According to rVV10, HfZrTiTe6 (space group P3m1) has a density of states within about 0.2 eV of the Fermi level of 0.414 states/eV per atom, a shear modulus (Hill average) of 19.46 GPa, a Young's modulus (Hill average) of 48.30 GPa, an elastic constant C11 of 71.52 GPa, an elastic constant C12 of 16.63 GPa and an elastic constant C13 of 16.30 GPa.